First-principles data

* Zr6CN2(10-10) slab (P-31m), 19.6-Å-thick slab: r2SCAN N(E) within ~0.2 eV of E_F 0.887 states/eV per atom
* Ca3PtGa3Sn2 (P-62m): r2SCAN N(E) within ~0.2 eV of E_F 0.292 states/eV per atom
* Ti2Co2Cu(100) slab (P4/mbm), 10.0-Å-thick slab: r²SCAN+rVV10 N(E) within ~0.2 eV of E_F 0.867 states/eV per atom
* YTaN2(11-20) slab (P6_3/mmc), 6.3-Å-thick slab: r2SCAN N(E) within ~0.2 eV of E_F 0.380 states/eV per atom
* IrGe2(110) slab (Fm-3m), 4.2-Å-thick slab: LDA N(E) within ~0.2 eV of E_F 0.592 states/eV per atom
* YPtZnAl2(100) slab (I4mm), 10.2-Å-thick slab: r2SCAN N(E) within ~0.2 eV of E_F 0.607 states/eV per atom
* TiRh2, (010) film, approx. thickness 12 Å, Mn instead of the outermost Ti: PBEsol N(E) within ~0.2 eV of E_F 1.146 states/eV per atom, near-E_F spin polarization 12.76 %, highest spin moment of any atom 3.696 μ_B
* TiTaNbRu3(110) slab (P4mm), 6.5-Å-thick slab: HSE06 (remark: doubtful) N(E) within ~0.2 eV of E_F 0.534 states/eV per atom
* Hf6NiSe2 (P-62m): r2SCAN N(E) within ~0.2 eV of E_F 0.483 states/eV per atom
* Pd2Te3 (R-3c), (10-11) surface, 11.5 Å film: PBEsol N(E) within ~0.2 eV of E_F 0.527 states/eV per atom
* Sc8PdCu2(110) slab (C2/m), 4.5-Å-thick slab: PBEsol N(E) within ~0.2 eV of E_F 1.773 states/eV per atom
* TiMoN(110) slab (I4_1md), 5.9-Å-thick slab: r2SCAN N(E) within ~0.2 eV of E_F 0.872 states/eV per atom
* WSi3C4 (Cm): PBEsol N(E) within ~0.2 eV of E_F 0.334 states/eV per atom
* Sc8FeCu2 (C2/m), (110) surface, 4.5 Å film: LDA N(E) within ~0.2 eV of E_F 1.403 states/eV per atom
* MgZrPtAg (F-43m): BLYP N(E) within ~0.2 eV of E_F 0.736 states/eV per atom, mean Fermi velocity ⟨v_F⟩ 4.096 10⁵ m/s
* IrB(11-20) slab (P-6m2), 7.5-Å-thick slab: r²SCAN+SOC N(E) within ~0.2 eV of E_F 0.435 states/eV per atom